LaNb2O6(40-3) (C2/m, No. 12); r2SCAN; work function 3.20 eV
ZnAlAsS (R3m, No. 160); r2SCAN+rVV10; lattice thermal conductivity in its best direction at 300 K by the Boltzmann equation in r2SCAN 19.67 W/(m K)
Li2TiTeO6 (Pnn2, No. 34); r2SCAN with independent particles and HSE06's gap, at 589 nm; birefringence at 589 nm, if that lies below the direct gap 0.115; refractive index at 589 nm, if that lies below the direct gap 2.02
CsSrBr3 (Pnma, No. 62); a photodiode's simulation (drift-diffusion, with HSE06's gap and AMSET on r2SCAN's bands); photodiode bandwidth 2.53 GHz; bandwidth-efficiency product 2.53 GHz; saturation current density 221.0 A/cm²; quantum efficiency at 193 nm 100 %